Computed values

O/Rh(111) after exposure to 270 L of O2 at 665 K by r²SCAN (VASP) → differential adsorption energy of atomic oxygen at the coverage reached -1.06 eV, E_ads,avg(O) -1.78 eV
O/Ti(0001) after exposure to 33.4 L of O2 at 450 K by r²SCAN (VASP, hop ceiling: 3, runs: 32) → differential adsorption energy of atomic oxygen at the coverage reached -6.09 eV, E_ads,avg(O) -6.20 eV
oxygen on Pt(111), after 3 L of O2 at 350 K by the mean of r²SCAN and BEEF-vdW (remark: a saddle wasn't confirmed) → differential adsorption energy of atomic oxygen at the coverage reached -1.08 eV, E_ads,avg(O) -1.08 eV
O/Zr(0001) after exposure to 10 L of O2 at 450 K by r²SCAN (VASP) → differential adsorption energy of atomic oxygen at the coverage reached -6.31 eV, E_ads,avg(O) -6.28 eV